Calculated properties

LiMnInCl4 (P21/m) was studied in r²SCAN+U+rVV10, where its total magnetic moment per atom equals 0.00 μ_B/atom. Ti6IrAl (Amm2) was studied in DFT-r2SCAN, where its maximum ρλ over the transport axes equals 63.1 ×10⁻¹⁶ Ω m². CaAuZn (Pnma) was studied in DFT-r2SCAN, where its ωp equals 4.91 eV, its rms Fermi velocity ⟨v_F²⟩^(1/2) equals 6.17 ×10⁵ m/s, its resistivity–mean free path product (ρλ) equals 13.6 ×10⁻¹⁶ Ω m², its ħω_p,min equals 4.35 eV, its maximum Drude plasma frequency equals 5.73 eV and its resistivity–mean free path product along the best axis equals 10.6 ×10⁻¹⁶ Ω m². K2BaPu2O7 (I4/mmm) was studied in r²SCAN+U, where its shortest Pu–O bond length equals 1.96 Å, its shortest K–O bond length equals 2.64 Å and its shortest Ba–O bond length equals 2.94 Å. Y2HfO5 (C2/c) was studied in DFT-r2SCAN, where its elastic stiffness C44 equals 51.4 GPa, its elastic stiffness C55 equals 65.3 GPa, its elastic stiffness C66 equals 70.0 GPa, its elastic stiffness C15 equals 21.1 GPa, its elastic stiffness C25 equals 13.9 GPa and its elastic stiffness C35 equals -28.6 GPa. K3H2Br3 (C2/m) was studied in r²SCAN+rVV10, where its valence-band separation Ev1 − Ev2 equals 0.00 eV. Within DFT-HSE06, Ru2As3P (Pm) is found to have a computed smallest direct band-gap energy Eg,dir of 1.53 eV and a computed Eg^SOC of 0.84 eV. Within DFT-r2SCAN, Sr2CaMoO6 (C2/m) is found to have an electron effective mass along b of 0.78 m₀, an electron effective mass me* at 7° from c of 1.0 m₀ and an electron effective mass m* along a direction tilted 7° from the reciprocal axis a* of 3.5 m₀. CaNiVO(PO4)2 (Pnma) was studied in r²SCAN+U shifted to the HSE06 gap, where its real part of the refractive index for E ∥ a at 589 nm equals 1.82, its refractive index along the b axis at 589 nm equals 1.77 and its index of refraction along c at a wavelength of 589 nm equals 1.86. Within r²SCAN+U shifted to the HSE06 gap, Mn2FeAlO6 (P1) is found to have a long-wavelength refractive index of 2.36, an electronic dielectric constant of 5.58, a refractive index at a wavelength of 589 nm of 2.69, a static electronic birefringence of 0.217, an optical birefringence at 589 nm of 0.499 and a direct absorption edge (α = 1 μm⁻¹) of 1.81 eV. Within r²SCAN+U, Ni2CrSnO6 (R3) is found to have a μ_Cr of 2.29 μ_B. Within r²SCAN+rVV10, Rb2Nd2US6 (C2/m) is found to have a shortest U–S bond length of 2.71 Å, a shortest Nd–S bond length of 2.83 Å and a shortest Rb–S bond length of 3.35 Å. Within r²SCAN+rVV10, BaEuH2I2 (P4mm) is found to have a mean atomic volume of 26.2 Å^3/atom. Within DFT-r2SCAN, CaAuInGa (C2/m) is found to have a bulk elastic modulus of 68 GPa. Zr5BSb3 (P63/mcm) was studied in DFT-r2SCAN, where its elastic stiffness C11 equals 244 GPa, its elastic stiffness C12 equals 77.5 GPa, its elastic stiffness C13 equals 63.0 GPa, its elastic stiffness C33 equals 230 GPa and its elastic stiffness C44 equals 75.2 GPa. Within DFT-r2SCAN, TcOF3 (P212121) is found to have a conduction-band effective mass of 0.90 m₀. Ba3Ag2Zn (P4/mmm) was studied in DFT-r2SCAN, where its Ba-5d N(EF) per eV per Ba atom equals 1.21, its Ag-4d N(EF) per eV per Ag atom equals 0.037 and its Zn-3d N(EF) per eV per Zn atom equals 0.007. Within DFT-r2SCAN, Zr3Co2Ru (Cmmm) is found to have a wavelength at the reflectance minimum of 720 nm and a reflectance at the local minimum of the reflection spectrum of 48 %. Ca2(BO3)Cl (P21/c) was studied in DFT-r2SCAN, where its bulk elastic modulus equals 69 GPa. Within DFT-r2SCAN, Ni4CuIn (F-43m) is found to have a total magnetic moment per atom of 0.20 μ_B/atom. Sr2Zn2O2TeSe (P3m1) was studied in r²SCAN shifted to the HSE06 gap, where its computed onset–gap separation (E_onset − E_gap) equals 1.29 eV, its direct absorption edge (α = 10 μm⁻¹) equals 3.62 eV, its direct-transition absorption coefficient α(589 nm) equals 0.16 per μm and its η_max of an ideal 0.5 μm thick solar cell (direct transitions only) equals 4.4 %. Within DFT-r2SCAN, Hf2Nb3Ge4 (Pnma) is found to have a Hf 5d PDOS per atom integrated over occupied states of 3.1, a centre of gravity of the occupied Hf 5d states with respect to the Fermi energy of -2.81 eV, a Nb 4d PDOS per atom integrated over occupied states of 4.4, a centre of gravity of the occupied Nb 4d states with respect to the Fermi energy of -2.69 eV, a Ge 4s PDOS per atom integrated over occupied states of 1.2 and a centre of gravity of the occupied Ge 4s states with respect to the Fermi energy of -9.78 eV. Within r²SCAN+U, NbV3(PO4)6 (P1) is found to have an elastic stiffness C11 of 136 GPa, an elastic stiffness C12 of 11.8 GPa, an elastic stiffness C13 of 47.2 GPa, an elastic stiffness C22 of 129 GPa, an elastic stiffness C23 of 42.9 GPa and an elastic stiffness C33 of 69.7 GPa. RbHgCrF6 (P312) was studied in r²SCAN+U, where its me* (DOS) equals 1.0 m₀, its effective density of states for electrons at T = 300 K equals 2.5e+19 cm^-3, its separation between the lowest conduction band and the next one of the same spin equals 0.53 eV, its hole density-of-states effective mass equals 24 m₀, its VB effective density of states at 300 K equals 3e+21 cm^-3 and its energy offset ΔE to the next same-spin valence band equals 0.03 eV. UMo2O8 (Pban) was studied in r²SCAN+U, where its U spin moment magnitude (with SOC) equals 0.85 μ_B and its Mo spin moment magnitude (with SOC) equals 0.19 μ_B. ScTe (Fm-3m) was studied in r²SCAN+rVV10, where its DOS at the Fermi level (SOC included) equals 0.73 per eV per atom. ZrV(PO4)2 (C2/m) was studied in r²SCAN+U, where its energy offset ΔE to the next same-spin valence band equals 0.14 eV. Within DFT-r2SCAN, WSiO5 (C2/c) is found to have an average partial charge on tungsten by Bader partitioning of 3.28 e, an average partial charge on silicon by Bader partitioning of 3.34 e and an average partial charge on oxygen by Bader partitioning of -1.32 e. Ba2Ir2InSn3 (Cm) was studied in DFT-r2SCAN, where its elastic stiffness C11 equals 73.0 GPa, its elastic stiffness C12 equals 38.3 GPa, its elastic stiffness C13 equals 37.3 GPa, its elastic stiffness C22 equals 122 GPa, its elastic stiffness C23 equals 66.9 GPa and its elastic stiffness C33 equals 108 GPa. VSn2 (P6222) was studied in DFT-r2SCAN, where its DOS at EF equals 0.73 per eV per atom. Ca3Mg2In (Cmmm) was studied in DFT-r2SCAN, where its ωp equals 4.94 eV, its rms Fermi velocity ⟨v_F²⟩^(1/2) equals 6.79 ×10⁵ m/s, its resistivity–mean free path product (ρλ) equals 14.5 ×10⁻¹⁶ Ω m², its ħω_p,min equals 4.73 eV, its maximum Drude plasma frequency equals 5.31 eV and its resistivity–mean free path product along the best axis equals 12.6 ×10⁻¹⁶ Ω m². Sr2Rh3AuSn4 (P-4m2) was studied in DFT-r2SCAN, where its Sr-4d N(EF) per eV per Sr atom equals 0.47, its Rh-4d N(EF) per eV per Rh atom equals 0.66, its Au-5d N(EF) per eV per Au atom equals 0.12, its Sn-5s N(EF) per eV per Sn atom equals 0.055 and its Sn-5p N(EF) per eV per Sn atom equals 0.50.